{"formula": "(2,4-dimethylpentadienyl)(ethylcyclopentadienyl)ruthenium adsorbed on TiN(111), with a full layer of O in the places of the next N", "case": "molecularly adsorbed at 1.08 per nm²", "xc": "rev-vdW-DF2", "remark": "not checked against measurements; an idealized termination; a bond of the surface opens", "E_ads (negative for stable adsorption) [eV]": -1.25}
{"formula": "host In-O bond close to the interface of an amorphous Al2O3 film on amorphous InGaZnO4", "case": "3.3 Å into the amorphous InGaZnO4 from interface 2, total charge 0, reaction: In-O + H2 → In-H + H-O", "xc": "r2SCAN meta-GGA", "remark": "one path at one site in one model; may include a change elsewhere in the stack; the products have a lower arrangement; only H's modes are counted, with one too many at the saddle; not checked against measurements", "ΔZPE of the forward barrier for H [eV]": 0.033, "change in forward barrier height due to zero-point energy, deuterated [eV]": 0.023, "change in reverse barrier height due to zero-point energy, H case [eV]": -0.030, "zero-point energy correction to the reverse barrier for deuterium [eV]": -0.021, "zero-point energy contribution to ΔE of reaction, with hydrogen [eV]": 0.062, "ZPE correction to the reaction energy (D) [eV]": 0.044}
{"formula": "HBr precursor or reactant on a fluorinated hexagonal wurtzite ZnO(10-10) surface with 11.9 fluorine atoms per nm²", "case": "molecularly adsorbed at 0.75 per nm²", "xc": "RPBE-D3//r2SCAN+rVV10", "remark": "not checked against measurements; the surface is metastable, as it has a lower form; at best metastable, as a reacted form is lower in r2SCAN+rVV10", "E_ads (negative for stable adsorption) [eV]": -0.25}
{"formula": "ZrC", "sg": "Fm-3m", "xc": "r2SCAN meta-GGA", "enthalpy of formation [eV atom⁻¹]": -1.06, "experiment": "formation enthalpy -44.4 kcal/mol (298 K)"}
{"formula": "gas-phase reaction Se(CF3)Cl → SeCl + CF3", "xc": "a collision-limit estimate on ωB97M-V//PBE0-D3(BJ)", "remark": "not checked against measurements", "log₁₀ of the upper-bound high-pressure-limit rate coefficient in s⁻¹ at 200 °C": -9.1, "log₁₀ of the upper-bound high-pressure-limit rate coefficient in s⁻¹ at 300 °C": -4.3, "log₁₀ of the upper-bound high-pressure-limit rate coefficient in s⁻¹ at 400 °C": -1.0}
{"formula": "Li-for-Zn substitution at the (21-30) 180° domain wall of wurtzite-structure ZnO", "case": "IDB* domain wall, kink-to-kink distance 2½ cells, step carried by the kinks already present, charge state q = -1, planar defect density of 1 per 89 Å² of wall", "xc": "PBEsol on r2SCAN+rVV10 geometries", "remark": "not checked against measurements; uncorrected for its images' field, which can attract the wall", "domain-wall binding energy of the defect (positive = bound) [eV]": 0.051, "absolute energy difference between the two domains [eV]": 0.000}
{"formula": "Ru(0001) with 4.0×10¹⁴ F/cm² on its terrace", "case": "etch step *RuF5 + *F → RuF6(g) (the Ru is an adatom, and takes F from the terrace), 1.01 nm^2 surface supercell", "xc": "RPBE//r2SCAN+rVV10", "remark": "not checked against measurements; the open-shell product is less sure", "reaction energy with the separated products as the final state [eV]": 3.71, "desorption energy of the gaseous product from its lowest adsorbed form found [eV]": 3.11}
{"formula": "a-SiO2 slab with 4.1 surface OH per nm²", "case": "reaction O-H* + Mo(cht)(CO)3 → O-Mo(CO)3(cht·H)* (Mo(cht)(CO)3 = tricarbonyl(cycloheptatriene)molybdenum) at a full inhibitor layer of butylphosphonic acid (bound by BuPO3H2 + OH* → PC4H10O3* + H2O; 3.4 per nm²), less one molecule per cell,, 1.45 nm² surface unit cell, gas-phase pressure of 10 Pa", "xc": "transition-state theory on rev-vdW-DF2//r2SCAN+rVV10", "remark": "not checked against measurements; one patch of a glass that a learned potential made; the slab has a lower form; with estimated vibrations", "log10 of the first-order rate constant for reaction of the adsorbed species, in s⁻¹, at 250 °C": 0.8}
{"formula": "amorphous InGaZnO4", "case": "O atom (bonded to 1 In, 2 Ga and 1 Zn; 3.45 Å from the defect) at interstitial H (charge +1; as a hydroxyl; nearest metals Zn at 2.2 Å, Zn at 2.4 Å, Zn at 2.7 Å, In at 2.7 Å and In at 2.9 Å)", "xc": "HSE06 on r2SCAN geometries", "remark": "such values missed their lab check; a learned potential made the glass", "¹⁷O QCC (C_Q) [MHz]": -2.94}
{"formula": "CH3CH(CH3)O overlayer on C54 TiSi2(131) (mixed Si/Ti termination, a < b < c)", "case": "cell cross-section 1.11 nm^2", "xc": "rev-vdW-DF2", "remark": "not checked against measurements; the surface itself rearranges; at best metastable in rev-vdW-DF2; a forced packing, past saturation; may be far too high, as forms that rebuild the surface were set aside", "mean formation energy per adsorbate at 7.2 per nm², referenced to CH4(g), H2O(g) and H2(g) [eV]": 2.10}
{"formula": "alpha-gallium sesquioxide", "case": "Ni_Ga defect, using elemental reference phases for the atomic chemical potentials", "xc": "rev-vdW-DF2 with HSE06 band edges", "remark": "not checked against measurements", "energy of defect formation with the Fermi level at the gap centre [eV]": 3.16, "preferred defect charge q with the electron chemical potential at mid-gap [e]": 1}
{"formula": "near-interface Si dangling bond (back bonds: 2 Si, 1 O) in HfSiO4 on Si(001)", "case": "0.6 Å into the Si from interface 2, the lower (001) face of Si against HfSiO4, total charge +1, reaction: Si-H + H on an anion → bare Si + H2", "xc": "HISS", "remark": "one path at one site in one model; the same calculation in HSE06 missed its lab check", "energy of the transition state with respect to a lone neutral dangling bond, a free H2 molecule and a hole at the Si VBM [eV]": -0.31, "product-state energy referenced to the neutral dangling bond alone, gaseous H2 and a hole at the valence band edge of Si [eV]": -0.41}
{"formula": "gaseous InCl2(dmp)⁺", "case": "doublet, cation of: dichloro(3-dimethylaminopropyl)indium", "xc": "ωB97X-D3(BJ)", "net atomic charge of indium in the Hirshfeld scheme [e]": 0.64, "Hirshfeld (stockholder) charge of each Cl atom [e]": -0.17, "Hirshfeld charge on the 3-dimethylaminopropyl ligand [e]": 0.71, "In Hirshfeld spin population": 0.12, "per-atom Cl Hirshfeld spin population": 0.05, "Hirshfeld spin population on the 3-dimethylaminopropyl ligand": 0.79}
{"formula": "layered hexagonal (held flat) AlN with B on 4.17% of the cation sites", "case": "clamped to the wurtzite phase's (0001) plane at +3% biaxial strain, one quasi-random Al46B2N48 cell", "xc": "r2SCAN meta-GGA", "remark": "not checked against measurements", "total energy relative to the wurtzite-structure film [meV per formula unit]": 239.6}
{"formula": "bare RuAl(110)", "case": "N atom (bonded to 2 C and Zr, and to Ru of the surface; one of 2 alike) of intact adsorbed Zr(NMe2)4, coverage 1.00 per nm²", "xc": "PBEsol ΔSCF on r2SCAN+rVV10 geometries", "remark": "its lab check passed, but had no case like this", "Fermi-referenced N 1s XPS binding energy calibrated to a single measured peak [eV]": 398.65}
{"formula": "gas-phase dissociation ZnCl(StBu) → ZnCl + StBu", "xc": "ωB97M-V//ωB97X-D3(BJ)", "remark": "not checked against measurements", "BDE(0 K) [eV]": 3.41}